Simulation summary

Compound & Case & Method & Remark & Result \\
\hline
Si–Si bond scission by HF2⁻ in water for the silicon model cluster Si(OH)3–SiH3 & no further explicit waters, etchant at 1 mol/L, associative path & ωB97M-V/SMD//B3LYP-D4 & this method missed its lab check; with so few waters the separated reactants lie too high, so the etchant seems too reactive & Eel(reactant complex) − Eel(separated reactants) -46.8 kJ mol⁻¹; relative electronic energy of TS1 (Si–F bond forming, separated reactants = 0) -24.1 kJ mol⁻¹; electronic energy change on forming the intermediate adduct from the isolated reactants -40.8 kJ mol⁻¹; electronic energy of the second transition state relative to the separated reactants (Si-Si breaks and 2 H transfers) -2.6 kJ/mol; electronic energy of the product complex relative to the isolated reactants -138.5 kJ mol⁻¹ \\
Si-N bond breaking by H2O (H3PO4-assisted, aqueous, Si3N4 cluster model Si(NHSiH3)2(NH2)-NH2) & 3 further explicit waters, etchant at 1 mol/L, associative path & ωB97M-V/SMD//B3LYP-D4 & this method missed its lab check & Eel(reactant complex) − Eel(separated reactants) -70.8 kJ mol⁻¹; relative electronic energy of TS1 (Si–O bond forming, separated reactants = 0) -60.8 kJ mol⁻¹; electronic energy ΔE of the first intermediate (an adduct) with the separated reactants as zero -113.9 kJ mol⁻¹; ΔE(TS2, 2 H transfers) relative to separated reactants -89.1 kJ mol⁻¹; INT2 (adduct) electronic energy relative to infinitely separated reactants -132.9 kJ mol⁻¹; electronic energy of TS3 (Si–O bond formation) relative to separated reactants -100.2 kJ mol⁻¹ \\
aqueous cleavage of the Si-O bond of Si(OH)3-OH by acetic acid & 3 further explicit waters, etchant at 1 mol/L, associative path & ωB97M-V/SMD//B3LYP-D4 & this method missed its lab check & Eel(reactant complex) − Eel(separated reactants) -44.5 kJ mol⁻¹; electronic energy ΔE of transition state 1 (hydrogen transfer and Si–O bond formation) referenced to the free reactants 10.0 kJ mol⁻¹; electronic energy ΔE of the first intermediate (an adduct) with the separated reactants as zero -13.4 kJ mol⁻¹; INT2 (adduct) electronic energy relative to infinitely separated reactants -13.2 kJ mol⁻¹; electronic energy of TS2 (Si-O bond cleavage) relative to the separated reactants -4.2 kJ mol⁻¹; electronic energy of the product complex relative to the isolated reactants -28.6 kJ mol⁻¹ \\
NH3 attack on cluster-modeled low-k organosilicate (Si(CH3)3-OSiH3) in water with Si-O bond rupture & 3 further explicit waters, etchant at 1 mol/L, associative path & ωB97M-V/SMD//B3LYP-D4 & this method missed its lab check & Eel(reactant complex) − Eel(separated reactants) -26.7 kJ mol⁻¹; relative electronic energy of TS1 (Si–N bond forming, separated reactants = 0) 8.8 kJ mol⁻¹; electronic energy change on forming the intermediate adduct from the isolated reactants 4.6 kJ mol⁻¹; electronic energy of TS2 (Si-O bond cleavage) relative to the separated reactants 46.5 kJ mol⁻¹; electronic energy of the product complex relative to the isolated reactants 25.9 kJ mol⁻¹ \\
aqueous cleavage of the Si-H bond of Si(SiH3)(PH2)(OH)-H (a cluster model of silicon with phosphorus) by F⁻ & 3 further explicit waters, etchant at 1 mol/L, associative path & ωB97M-V/SMD//B3LYP-D4 & this method missed its lab check & Eel(reactant complex) − Eel(separated reactants) -47.1 kJ mol⁻¹; relative electronic energy of TS1 (Si–F bond forming, separated reactants = 0) -30.8 kJ mol⁻¹; electronic energy ΔE of the first intermediate (an adduct) with the separated reactants as zero -49.1 kJ mol⁻¹; electronic energy of IM2 (bond cleaved, new group attached to the centre) with respect to the isolated reactants 29.8 kJ mol⁻¹; third transition-state electronic energy for 2 hydrogen transfers, referenced to infinitely separated reactants 35.8 kJ mol⁻¹; electronic energy of the product complex relative to the isolated reactants -89.3 kJ mol⁻¹ \\
Ge-Si bond breaking by HF2⁻(aq) in SiGe modeled as a GeH(GeH3)2-SiH3 cluster & 3 further explicit waters, etchant at 1 mol/L, direct path with no adduct & ωB97M-V/SMD//B3LYP-D4 & this method missed its lab check & Eel(reactant complex) − Eel(separated reactants) -24.8 kJ mol⁻¹; electronic energy ΔE of the intermediate (scissile bond broken, incoming group attached to the center) with respect to the free reactants 120.3 kJ mol⁻¹; electronic energy of the second transition state relative to the separated reactants (Ge-O forms and 2 H transfers) 136.1 kJ/mol; electronic energy of the product complex relative to the isolated reactants -26.3 kJ mol⁻¹ \\
aqueous-phase water attack that breaks the Si-O bond of the Si oxynitride model cluster Si(NH2)2(OH)-OSiH3 & 3 further explicit waters, in pure water, associative path & ωB97M-V/SMD//B3LYP-D4 & this method missed its lab check & Eel(reactant complex) − Eel(separated reactants) -36.3 kJ mol⁻¹; electronic energy of the first transition state (Si–O bond formation with 2 hydrogen transfers) with respect to the isolated reactants 10.7 kJ mol⁻¹; electronic energy ΔE of the first intermediate (an adduct) with the separated reactants as zero -76.0 kJ mol⁻¹; electronic energy of the second transition state (hydrogen transfer) with respect to the isolated reactants -45.1 kJ mol⁻¹; INT2 (adduct) electronic energy relative to infinitely separated reactants -60.5 kJ mol⁻¹; electronic energy of the third transition state relative to the separated reactants (Si-O forms and H transfer) -20.7 kJ/mol \\
oxidation of the silicon model compound Si(SiH3)3–H at the Si–H bond with AcOOH in water & 3 further explicit waters, etchant at 1 mol/L, one-step oxidation & ωB97M-V/SMD//B3LYP-D4 & this method missed its lab check & Eel(reactant complex) − Eel(separated reactants) -29.7 kJ mol⁻¹; electronic energy of the product complex relative to the isolated reactants -443.7 kJ mol⁻¹ \\
aqueous In(OH)F(H2O)-OIn(OH)2(H2O) + HF + H3O⁺ reaction (In–O cleavage, In2O3 cluster model) & 3 further explicit waters, etchant at 1 mol/L, its parts already together, a path on which the metal first binds the new group & ωB97M-V/SMD//B3LYP-D4 & this method missed its lab check; includes the metal's uptake of water; the metal may hold too few waters; forms with a further bridge, which can be much lower, were left out & Eel(reactant complex) − Eel(separated reactants) -201.7 kJ mol⁻¹; relative electronic energy of TS1 (In–F bond forming, separated reactants = 0) -188.6 kJ mol⁻¹; electronic energy of the uncleaved intermediate with a new non-water group attached to the metal, relative to the sum of the isolated reactant energies -228.5 kJ mol⁻¹; electronic energy of TS2 (In-O bond cleavage) relative to the separated reactants -179.4 kJ mol⁻¹; electronic energy of the product complex relative to the isolated reactants -185.7 kJ mol⁻¹ \\
aqueous reaction Si(NH2)3-N(SiH3)2 + F⁻ + NH4⁺ (Si–N cleavage, silicon nitride cluster model) & 3 further explicit waters, etchant at 1 mol/L, its parts already together, associative path & ωB97M-V/SMD//B3LYP-D4 & this method missed its lab check & Eel(reactant complex) − Eel(separated reactants) -44.3 kJ mol⁻¹; electronic energy ΔE of transition state 1 (hydrogen transfer and Si–O bond formation) referenced to the free reactants -7.6 kJ mol⁻¹; electronic energy ΔE of the first intermediate (an adduct) with the separated reactants as zero -71.2 kJ mol⁻¹; electronic energy of the second transition state (hydrogen transfer) with respect to the isolated reactants -45.7 kJ mol⁻¹; INT2 (adduct) electronic energy relative to infinitely separated reactants -94.2 kJ mol⁻¹; electronic energy of TS3 (Si–F bond formation) relative to separated reactants -49.4 kJ mol⁻¹ \\
aqueous HF/acetic acid etch step that breaks the Si-O bond of the SiO2 model cluster Si(OH)2F-OSi(OH)3 & 3 further explicit waters, etchant at 1 mol/L, its parts already together, associative path & ωB97M-V/SMD//B3LYP-D4 & this method missed its lab check & Eel(reactant complex) − Eel(separated reactants) -66.3 kJ mol⁻¹; relative electronic energy of TS1 (Si–F bond forming, separated reactants = 0) -49.5 kJ mol⁻¹; electronic energy ΔE of the first intermediate (an adduct) with the separated reactants as zero -67.5 kJ mol⁻¹; ΔE(TS2, 2 H transfers) relative to separated reactants -39.5 kJ mol⁻¹; INT2 (adduct) electronic energy relative to infinitely separated reactants -52.6 kJ mol⁻¹; electronic energy of TS3 (Si-O bond cleavage) relative to the separated reactants -45.6 kJ mol⁻¹ \\
cleavage of the Si–C bond in Si(OH)3-CH2SiH3 (model cluster for SiC or SiCO) by aqueous OH⁻ & 3 further explicit waters, etchant at 1 mol/L, associative path & ωB97M-V/SMD//B3LYP-D4 & this method missed its lab check & Eel(reactant complex) − Eel(separated reactants) -81.4 kJ mol⁻¹; relative electronic energy of TS1 (Si–O bond forming, separated reactants = 0) -32.4 kJ mol⁻¹; electronic energy change on forming the intermediate adduct from the isolated reactants -57.4 kJ mol⁻¹; relative electronic energy of transition state 2 (Si-C scission and H transfer, separated reactants as zero) 19.4 kJ mol⁻¹; electronic energy of the product complex relative to the isolated reactants -157.7 kJ mol⁻¹ \\
the aqueous cleavage of the Ge-O bond of GeH3-OH by H3PO4 & 3 further explicit waters, etchant at 1 mol/L, associative path & ωB97M-V/SMD//B3LYP-D4 & this method missed its lab check & Eel(reactant complex) − Eel(separated reactants) -42.5 kJ mol⁻¹; electronic energy of the first transition state (Ge–O bond formation with 2 hydrogen transfers) with respect to the isolated reactants 2.3 kJ mol⁻¹; electronic energy change on forming the intermediate adduct from the isolated reactants -4.2 kJ mol⁻¹; relative electronic energy of transition state 2 (Ge-O scission and H transfer, separated reactants as zero) 0.8 kJ mol⁻¹ \\
Ga-N bond breaking by OH⁻(aq) in GaN modeled as a Ga(OH)2(H2O)-NHGa(OH)2(H2O) cluster & 3 further explicit waters, etchant at 1 mol/L, hydrolysis & ωB97M-V/SMD//B3LYP-D4 & this method missed its lab check; includes the metal's uptake of water; the metal may hold too few waters; forms with a further bridge, which can be much lower, were left out & Eel(reactant complex) − Eel(separated reactants) -143.8 kJ mol⁻¹; electronic energy of the Ga–N bond-breaking TS with respect to the isolated reactants -73.6 kJ mol⁻¹; electronic energy of the product complex relative to the isolated reactants -143.8 kJ mol⁻¹ \\
Si–C bond cleavage in the SiC or SiCO cluster model Si(OH)3-CH(SiH3)2 by F⁻ in aqueous solution & 3 further explicit waters, etchant at 1 mol/L, associative path & ωB97M-V/SMD//B3LYP-D4 & this method missed its lab check & Eel(reactant complex) − Eel(separated reactants) -62.4 kJ mol⁻¹; relative electronic energy of TS1 (Si–F bond forming, separated reactants = 0) -36.0 kJ mol⁻¹; electronic energy change on forming the intermediate adduct from the isolated reactants -48.1 kJ mol⁻¹; relative electronic energy of transition state 2 (Si-C scission and H transfer, separated reactants as zero) 37.9 kJ mol⁻¹; electronic energy of the product complex relative to the isolated reactants -116.7 kJ mol⁻¹ \\
hydrolysis of the Ge-H bond of Ge(SiH3)2F-H (SiGe cluster model) in water & 3 further explicit waters, in pure water, associative path & ωB97M-V/SMD//B3LYP-D4 & this method missed its lab check & Eel(reactant complex) − Eel(separated reactants) -30.8 kJ mol⁻¹; electronic energy change on forming the intermediate adduct from the isolated reactants -31.5 kJ mol⁻¹; electronic energy of the second transition state relative to the separated reactants (Ge-H breaks and 4 H transfers) 99.8 kJ/mol; electronic energy of the product complex relative to the isolated reactants -20.4 kJ mol⁻¹ \\
H3PO4-mediated Si–O bond scission in the SiO2 model cluster SiF3-OSi(OH)2F in water & 3 further explicit waters, etchant at 1 mol/L, associative path & ωB97M-V/SMD//B3LYP-D4 & this method missed its lab check & Eel(reactant complex) − Eel(separated reactants) -59.7 kJ mol⁻¹; relative electronic energy of TS1 (Si–O bond forming, separated reactants = 0) -54.6 kJ mol⁻¹; electronic energy ΔE of the first intermediate (an adduct) with the separated reactants as zero -75.7 kJ mol⁻¹; TS2 electronic energy referenced to the free reactants (Si-O bond-forming step) -43.4 kJ mol⁻¹; INT2 (adduct) electronic energy relative to infinitely separated reactants -78.6 kJ mol⁻¹; ΔEel of the H-transfer transition state TS3 vs. separated reactants -56.7 kJ mol⁻¹ \\
H3O⁺-assisted cleavage of the Si-N bond in SiH3-NHSiH3 (a model cluster for hydrogen-rich silicon nitride or polysilazane) by aqueous HF & 3 further explicit waters, etchant at 1 mol/L, its parts already together, associative path & ωB97M-V/SMD//B3LYP-D4 & this method missed its lab check & Eel(reactant complex) − Eel(separated reactants) -37.8 kJ mol⁻¹; electronic energy ΔE of transition state 1 (hydrogen transfer and Si–F bond formation) referenced to the free reactants -38.0 kJ mol⁻¹; electronic energy change on forming the intermediate adduct from the isolated reactants -94.2 kJ mol⁻¹; electronic energy of TS2 (Si-N bond cleavage) relative to the separated reactants -72.6 kJ mol⁻¹; electronic energy of the product complex relative to the isolated reactants -114.0 kJ mol⁻¹ \\
Ge cluster model GeF3-GeH3 undergoing Ge-Ge oxidation by HO2⁻ in water & 3 further explicit waters, etchant at 1 mol/L, multistep oxidation & ωB97M-V/SMD//B3LYP-D4 & this method missed its lab check & Eel(reactant complex) − Eel(separated reactants) -24.6 kJ mol⁻¹; electronic energy ΔE of the first intermediate (an adduct) with the separated reactants as zero -108.7 kJ mol⁻¹; TS2 electronic energy referenced to the free reactants (Ge-O bond-forming step) -90.6 kJ mol⁻¹; INT2 (adduct) electronic energy relative to infinitely separated reactants -98.3 kJ mol⁻¹; electronic energy of the third transition state relative to the separated reactants (Ge-O breaks and 2 H transfers) -52.3 kJ/mol; relative electronic energy of intermediate 3 (adduct, separated reactants as zero) -123.5 kJ mol⁻¹ \\
oxidation of the Ga–As bond in the GaAs cluster model Ga(OH)2(H2O)-AsH2 by H2O2 in aqueous solution & 3 further explicit waters, etchant at 1 mol/L, multistep oxidation & ωB97M-V/SMD//B3LYP-D4 & this method missed its lab check; includes the metal's uptake of water; the metal may hold too few waters & Eel(reactant complex) − Eel(separated reactants) -74.1 kJ mol⁻¹; electronic energy of the first intermediate relative to the separated reactants (with the bond whole and no new group other than water on the metal after the oxidant has split) -313.9 kJ/mol; ΔE(TS2, 2 H transfers) relative to separated reactants -298.7 kJ mol⁻¹; electronic energy of the second intermediate relative to the separated reactants (with the bond whole and no new group other than water on the metal after the oxidant has split) -346.6 kJ/mol; electronic energy of the third transition state relative to the separated reactants (Ga-O forms and Ga-As breaks) -316.0 kJ/mol; electronic energy of the product complex relative to the isolated reactants -373.0 kJ mol⁻¹ \\
the aqueous cleavage of the Ge-O bond of Ge(OH)3-OSi(OH)3 (a cluster model of SiGe's oxide) by water & 3 further explicit waters, in pure water, associative path & ωB97M-V/SMD//B3LYP-D4 & this method missed its lab check & Eel(reactant complex) − Eel(separated reactants) -62.2 kJ mol⁻¹; relative electronic energy of TS1 (Ge–O bond forming, separated reactants = 0) -39.6 kJ mol⁻¹; electronic energy ΔE of the first intermediate (an adduct) with the separated reactants as zero -51.7 kJ mol⁻¹; ΔE(TS2, 2 H transfers) relative to separated reactants -20.4 kJ mol⁻¹; INT2 (adduct) electronic energy relative to infinitely separated reactants -25.1 kJ mol⁻¹; ΔEel of the H-transfer transition state TS3 vs. separated reactants -14.8 kJ mol⁻¹ \\
neutral aqueous hydrolysis of InCl2(H2O)–PH2 (a cluster mimicking InP) at the In–P bond & 3 further explicit waters, in pure water, hydrolysis & ωB97M-V/SMD//B3LYP-D4 & this method missed its lab check; includes the metal's uptake of water; the metal may hold too few waters & Eel(reactant complex) − Eel(separated reactants) -44.9 kJ mol⁻¹; electronic energy of the first transition state relative to the separated reactants (H transfer) 42.9 kJ/mol; electronic energy of the intermediate relative to the separated reactants (with the bond whole and no new group other than water on the metal) -24.4 kJ/mol; electronic energy of TS2 (In-P bond cleavage) relative to the separated reactants -13.3 kJ mol⁻¹; electronic energy of the product complex relative to the isolated reactants -14.3 kJ mol⁻¹ \\
cleavage of the Si–C bond in Si(OH)3-CH2SiH3 (model cluster for SiC or SiCO) by aqueous HF2⁻ & 6 further explicit waters, etchant at 1 mol/L, associative path & ωB97M-V/SMD//B3LYP-D4 & this method missed its lab check & Eel(reactant complex) − Eel(separated reactants) -45.2 kJ mol⁻¹; relative electronic energy of TS1 (Si–F bond forming, separated reactants = 0) 3.5 kJ mol⁻¹; electronic energy change on forming the intermediate adduct from the isolated reactants -22.3 kJ mol⁻¹; TS2 electronic energy referenced to the free reactants (Si-C bond-breaking step involving 3 H transfers) 99.2 kJ mol⁻¹; electronic energy of the product complex relative to the isolated reactants -135.4 kJ mol⁻¹ \\
aqueous cleavage of the Si-O bond of Si(OSi(OH)3)2F-OSi(OH)3 (a cluster model of SiO2) by HF2⁻ & 3 further explicit waters, etchant at 1 mol/L, associative path & ωB97M-V/SMD//B3LYP-D4 & this method missed its lab check & Eel(reactant complex) − Eel(separated reactants) -86.3 kJ mol⁻¹; electronic energy ΔE of transition state 1 (hydrogen transfer and Si–F bond formation) referenced to the free reactants -41.5 kJ mol⁻¹; electronic energy ΔE of the first intermediate (an adduct) with the separated reactants as zero -67.3 kJ mol⁻¹; electronic energy of the second transition state (hydrogen transfer) with respect to the isolated reactants -47.6 kJ mol⁻¹; INT2 (adduct) electronic energy relative to infinitely separated reactants -63.0 kJ mol⁻¹; electronic energy of TS3 (Si-O bond cleavage) relative to the separated reactants -55.2 kJ mol⁻¹ \\